[optB88-vdW//rev-vdW-DF2] Si3H8* dissociation to SiH3SiHSiH3* and H* on NiSi(010) with mixed Ni/Si termination (indexed with b < a < c) (remark: the same calculation in rev-vdW-DF2 missed its lab check; further bonds break past the saddle): saddle-point energy with respect to the gaseous reactant = -1.32 eV
[r2SCAN-D4//ωB97X-D3(BJ)] the gas-phase dissociative electron attachment e⁻ + FeOCl → FeCl + O⁻ (remark: not checked against measurements; a ground state's spin is unsure): thermodynamic threshold energy at 0 K = 3.59 eV
[HSE06 on r2SCAN geometries] amorphous In-Ga-Zn oxide (In:Ga:Zn = 3:1:2), Zn atom (bonded to 4 O; 2.29 Å from the defect) at an O vacancy holding one H (charge +1; as H on metal; the missing O was bonded to 1 In and 3 Zn; nearest metals Zn at 2.0 Å, In at 2.1 Å, Zn at 2.4 Å, Zn at 2.5 Å and Zn at 3.4 Å) (remark: such values missed their lab check; a learned potential made the glass): ⁶⁷Zn quadrupolar coupling constant C_Q = 36.1 MHz
[DFT-LDA] Bi-doped polar orthorhombic HfO2 (Pca2₁) with Bi on 6.25% of cation sites and charge-compensating vacancies on 1.56% of O sites, zero stress, single Hf30Bi2O63 SQS, single domain, axis 1 ∥ long axis, axis 3 ∥ P (fluorite reference) (remark: not checked against measurements): second-order elastic constant C11 = 391 GPa, second-order elastic constant C22 = 381 GPa, second-order elastic constant C33 = 376 GPa, second-order elastic constant C23 = 132 GPa, second-order elastic constant C13 = 126 GPa, second-order elastic constant C12 = 157 GPa